Calculated properties

Ir(100): cyclo[C(CH₂)CCCHCH(O)]* → cyclo[C(CH)CCCHCH(O)]* + H*; r²SCAN+rVV10//rev-vdW-DF2 (remark: the same calculation in rev-vdW-DF2 missed its lab check); reaction barrier measured from the adsorbed reactant: 0.82 eV
GaF₃(01-12) carrying one additional GaF₃ formula unit, reaction Ga(C2H5)2* + F* + C2H6(g) → Ga(C2H5)3* + HF(g) at the added Ga atom (originally bonded to 6 F), 2.01 nm² slab cell; r²SCAN+rVV10 (remark: not checked against measurements; a state may be metastable); ligand-uptake reaction energy: 1.88 eV
α-cristobalite SiO2(101) with 4.9 single silanols per nm², band of the bend of OH bonded to Si (mixed with the Si-O stretch of OH bonded to Si; motion of the slab's own bonds; the higher in wavenumber of 2 such; one mode per cell) at the reacting site before the step O-MoOCl3* + H2O → O-MoOCl2(OH)* + HCl (earlier: MoOCl4 binds at O-H and loses Cl as HCl), 1.6 nm² cell; rev-vdW-DF2 (remark: not checked against measurements); infrared band strength per cell for out-of-plane polarisation: 100 km/mol
amorphous InGaZnO4 with 6.9 OH per nm², band of the scissor of SiH2 bonded to two O (one mode per cell) at the reacting site after the step O-H* + O-SiH2(NHtBu)* → (O)2SiH2* + tBuNH2 (earlier: SiH2(NHtBu)2 binds at O-H and loses NHtBu as tBuNH2), 1.2 nm² cell; PBEsol (remark: such values missed their lab check in r2SCAN+rVV10; one small patch, and a learned potential made the glass; the product may have lower forms); harmonic vibrational frequency: 946 cm^-1
rearranged NH₂/NH-terminated amorphous Si₃N₄ after adsorption of 5.2 HF/nm², reaction HF(g) → HF(surface, split or whole), 1.16 nm² slab cell; HSE06//r²SCAN+rVV10 (remark: not checked against measurements; a rebuilt layer, which a real surface needn't reach; its edge-sharing tetrahedra may be unusually reactive; one patch of a glass that a learned potential made; the starting surface has a lower form); mean ΔE_rxn from 3.4 nm⁻² up to this coverage: -1.11 eV
4H-carborundum, Ir interstitial defect, 4H polytype, charge +2, spin 1/2, about Cs symmetry, nucleus: Ir with 6 C at 2.17 to 2.36 Å and 5 Si at 2.18 to 2.63 Å, part of the defect and with the most spin; HSE06 (remark: transition-metal guests' couplings missed their lab check; this charge is never the stable one; sensitive to the k-mesh; the orbital term is left out, and may be large; the isotropic part lacks core polarization; in a test radical the isotropic part was over 25% off the all-electron value); anisotropic ¹⁹³Ir hyperfine constant b (A∥ = a + 2b): 15.2 MHz
cubic yttrium sesquioxide (Ia-3, no. 206), O-Al pair (Oᵢ–Al_Y), charge 0, on the Y site with 6 O at 2.25 to 2.33 Å, atom: Al with 5 O at 1.83 to 2.09 Å, part of the defect; r2SCAN; net Bader charge on Al in the ground state: 2.49 e
wurtzite ZnO (P63mc), As on O's site, net spin 1 μB at charge 0 and 0 μB at charge -1; HSE06 (remark: such values missed their lab check); spectral width of the emission at T = 0 K (h⁺ capture, initial q = -1): 0.36 eV
monoclinic zirconium(IV) oxide (P2₁/c, no. 14), Sr-Nb pair (Sr_Zr–Nb_Zr), charge -2, spin 1/2, about C1 symmetry, nucleus: Zr with 7 O at 1.99 to 2.31 Å, 3.92 Å from the atom with the most spin; DD-PBE0 on HSE06 geometries (remark: hardly checked against measurements for such a metal; the isotropic part is numerically unsure by about 3 MHz; the isotropic part lacks core polarization); isotropic ⁹¹Zr HFCC: 4.43 MHz
reaction H2* → 2 H* on Ru(0001) precovered with 0.6 cymene per nm², 1.59 nm² cell, cymene: p-cymene; rev-vdW-DF2 (remark: this method missed its lab check on clean surfaces' barriers; any barrier to entering the layer is left out); transition-state energy relative to the gas-phase reactant: -0.47 eV
atomic H on the Co/Si-terminated CoSi2(110) surface, the most weakly bound atom of an adsorbed layer of 9.9 H atoms/nm² (8 per cell), with the others left on the surface, most stable site; rev-vdW-DF2 (remark: metastable, as a structure with another adatom moved lies lower); maximum host-atom displacement induced by all H atoms in the cell: 0.14 Å; E_strain of the host lattice (whole cell, due to all H atoms): 0.26 eV
Si₃H₈_ads + I_ads → SiH₃SiH₂SiH₂_ads + HI_ads on mixed Mo/Si-terminated tetragonal MoSi₂(110); r²SCAN+rVV10//rev-vdW-DF2 (remark: not checked against measurements; an adsorbate has partly split; a bond is so stretched that an adsorbate may be little more than its pieces); ΔrE for separately adsorbed species: 1.05 eV
gaseous ZrCp2Cl2, name: dichlorobis(cyclopentadienyl)zirconium; binary-encounter-Bethe (BEB) theory on G0W0 levels//ωB97X-D3(BJ) (remark: not checked against measurements); total electron ionization cross section at 70 eV: 35.5 Å²; total electron ionization cross section at 100 eV: 34.2 Å²; total electron ionization cross section at 200 eV: 26.6 Å²; total electron ionization cross section at 500 eV: 15.4 Å²; total electron ionization cross section at 1000 eV: 9.29 Å²
LaF₃(0001), ligand transfer F* + SiBr(CH3)3 → Br* + SiF(CH3)3, which hands Br to a top La atom (originally bonded to 9 F), 1.33 nm² slab cell; RPBE//r²SCAN+rVV10 (remark: r2SCAN+rVV10 missed its lab check on barriers; a more strongly bound state lies off this path; includes a rearrangement after desorption); overall barrier including desorption (largest rise from any state to a later one): 1.52 eV
aqueous conversion of [Ge(C6H4O2)(H2O)] (trigonal pyramidal, singlet, ligand bound by 2 phenolic O) to [Ge(C6H4O2)(H2O)2] (seesaw, singlet, ligand bound by 2 phenolic O), balanced by liquid water; ligand, in any protonation state: catecholate; PBE0-D3(BJ)/SMD//B3LYP-D4 with no outer waters (remark: not checked against measurements); ΔG° at 25 °C: 11.2 kJ/mol
GaMe3 adsorbed on bare α-Al2O3(1-102), intact molecule, surface coverage 0.82 nm^-2; r²SCAN+rVV10; adsorbate charge state from Bader charge analysis (net charge, electron gain negative): -0.08 e; ΔE_vac on adsorption: -0.20 eV
hydroxylated m-HfO₂(-111) surface (OH coverage: 2.3 nm⁻² terminal, 2.3 nm⁻² bridging), band of the antisymmetric Hf-O stretch of O bonded to four Hf (one mode per cell) at the reacting site before the step O-H* + O-Hf(OH)3* → (O)2Hf(OH)2* + H2O (earlier: HfCl4 binds at O-H and loses Cl as HCl, then H2O replaces the grafted group's Cl with OH, releasing HCl (three times)), 1.3 nm² per periodic cell; PBEsol; average interatomic distance in the bonds that stretch: 2.213 Å
reaction Ti(CH3)(Cp)* → Ti(Cp)* + CH3* on Si/Ti-terminated C54-TiSi2(131) (axes a < b < c); optB88-vdW//rev-vdW-DF2 (remark: this method puts whole depositions too far uphill); ΔrE for separately adsorbed species: 0.65 eV
S/Re(0001) (single adatom); transition-state theory on PBEsol with r²SCAN+rVV10's prefactor (remark: the same calculation in r2SCAN+rVV10 missed its lab check on barriers); single-path hopping rate in the most favorable direction at 25 °C: 4600 s⁻¹; single-path hopping rate in the most favorable direction at 100 °C: 310000 s⁻¹; single-path hopping rate in the most favorable direction at 250 °C: 3.8e+07 s⁻¹; single-path hopping rate in the most favorable direction at 400 °C: 5.4e+08 s⁻¹
P_Si–H complex near the Si(001)/SiO₂ interface, located in Si, interface 1 at a distance of 2.7 Å; HISS (remark: one site in one model; shallow levels aren't counted; includes a wider rearrangement of the stack); single stable charge state over the full range of EF in the Si gap: 0.00 e
amorphous 3:2:1 indium-gallium-zinc oxide, O atom (bonded to 3 In and 1 Ga; 3.09 Å from the defect) (the higher in coupling of 2 such) at interstitial H (charge +1; as a hydroxyl; nearest metals Ga at 2.4 Å, In at 2.6 Å, Ga at 2.7 Å, Ga at 3.1 Å and Ga at 3.2 Å); HSE06 on r²SCAN geometries (remark: such values missed their lab check; a learned potential made the glass; includes a lasting rearrangement of the glass); NQCC C_Q for ¹⁷O: 3.66 MHz
(411)-oriented wolfram surface (Im-3m, no. 229), unreconstructed (211) vicinal; LDA on rescaled PBEsol geometries (remark: not checked against measurements); surface energy: 4.17 J m⁻² [measured: W (Im-3m): mean surface energy 2.9 J/m²]
second intermediate in the aqueous cleavage of the Si-N bond of Si(OH)F2-NHSiH3 (a cluster model of silicon nitride) by HF2⁻ with NH4⁺, 3 further explicit waters, etchant at 1 mol/L, its parts already together, associative path; at this point: adduct; B3LYP-D4/C-PCM; Si–N_LG distance (LG: leaving group): 1.955 Å
pristine cobalt (0001) substrate, O atom (bonded to C) of intact adsorbed CO, coverage 1.19 × 10¹⁴ cm⁻²; r²SCAN on r²SCAN+rVV10 geometries; O Bader charge (ground state): -1.07 e; Bader charge on O in the core-hole state, including the charge of the hole: -0.72 e; on-site spin magnetic moment μs of O (ground state, no core hole): -0.11 μB; site-resolved O spin moment after core-hole creation: -0.04 μB; Bader electrons gained by the adsorbate upon core-hole creation (overestimates the charge transfer): 0.91
rutile TiO₂ with 1 Ti replaced by Nd and 1 by Ta in a supercell of 16 formula units, stress-free Cm structure, most stable atomic arrangement found; r²SCAN+rVV10 (remark: not checked against measurements; the rutile cell is partly reconstructed; the rutile cell can't hold a distortion that may lower it; 4f levels left out); computed band gap: 2.23 eV
pristine (110) facet of Cu, ordered monolayer of the thiol C4H10S (R-SH → RS* + ½ H2, R = butyl), Γ = 5.58 molecules nm⁻², 1/cell; r²SCAN+rVV10 on rev-vdW-DF2 geometries (remark: this kind of calculation missed its lab check; without the metal adatoms that real thiolates bind; such changes were mostly too negative; a thicker slab binds a little more weakly); work function shift relative to the uncoated surface: -0.63 eV
amorphous gallium-zinc oxide (2:1 Ga:Zn), O atom (of a hydroxyl; neighbours Ga at 1.93 Å (which has 5 O), Zn at 2.18 Å (5 O), Zn at 2.24 Å (5 O); H at 0.971 Å; 0.97 Å from the defect) at interstitial H (charge +1; as a hydroxyl; nearest metals Ga at 2.3 Å, Zn at 2.6 Å, Zn at 2.6 Å, Ga at 3.0 Å and Zn at 3.3 Å), spectrum broadened by 1 eV, photon energies calibrated using the experimental ZnO peak; r²SCAN with half a core hole (remark: such values missed their lab check; a learned potential made the glass); O K-edge absorption onset at a cross section of 0.25 Mb: 534.18 eV; spectral centroid Ec of the oxygen K-edge absorption in the range 528 to 548 eV: 540.13 eV; O K-edge XANES peak energy (peak 1 of 3): 536.6 eV; O K-edge NEXAFS peak energy (2nd peak out of 3): 539.7 eV; oxygen K-edge NEXAFS peak position (3rd peak out of 3): 543.4 eV
hafnium(IV) sulfide (P-3m1, no. 164), 1T, shear along [1-100] on (0001), with the other stress components fully relaxed; r²SCAN+rVV10 (remark: the indices depend on the axes' setting, which may be turned 180° about c from the usual one); bond distance r_Hf–S (bond with the largest elongation, shear strain 0%): 2.540 Å; bond distance r_Hf–S (bond with the largest elongation, shear strain 1.4%): 2.540 Å; bond distance r_Hf–S (bond with the largest elongation, shear strain 3.5%): 2.541 Å; bond distance r_Hf–S (bond with the largest elongation, shear strain 5.2%): 2.541 Å; bond distance r_Hf–S (bond with the largest elongation, shear strain 6.1%): 2.541 Å; bond distance r_Hf–S (bond with the largest elongation, shear strain 7%): 2.541 Å
layered hexagonal (held flat) AlN with Ca on 16.7% of the cation sites and Ti on 16.7% of the cation sites, clamped to the wurtzite phase's (0001) plane at -1% biaxial strain, one quasi-random Al32Ca8Ti8N48 cell; r²SCAN+rVV10; average QTAIM atomic charge of Al: 2.51 e; average QTAIM atomic charge of Ca: 1.37 e; average QTAIM atomic charge of Ti: 2.02 e; average QTAIM atomic charge of N: -2.24 e
gaseous V(OMe)4, name: tetramethoxovanadium; binary-encounter-Bethe (BEB) theory on Hartree-Fock orbitals with an ωB97M-V threshold (remark: not checked against measurements); total electron ionization cross section at 8 eV: 0.0111 Å²; total electron ionization cross section at 10 eV: 0.129 Å²; total electron ionization cross section at 12 eV: 0.260 Å²; total electron ionization cross section at 15 eV: 1.59 Å²; total electron ionization cross section at 20 eV: 5.07 Å²
HNMe2 adsorbed on fluorinated anatase TiO2(001), with 4.7 terminal F per nm², intact molecule, surface coverage 0.78 nm^-2; RPBE-D3//r²SCAN+rVV10 (remark: not checked against measurements; the real surface's reconstruction is left out); adsorption energy (negative if bound): -1.29 eV
2H-aluminium nitride, Ta incorporated on the Al sublattice, charge -1, spin 3/2, about Cs symmetry, nucleus: Al with 4 N at 1.85 to 1.91 Å, 5.25 Å from the atom with the most spin; DD-PBE0 on HSE06 geometries (remark: sensitive to the k-mesh; the isotropic part lacks core polarization); isotropic hyperfine parameter a for ²⁷Al: 15.4 MHz; ²⁷Al dipolar hyperfine coupling b (A∥ = a_iso + 2b): 0.70 MHz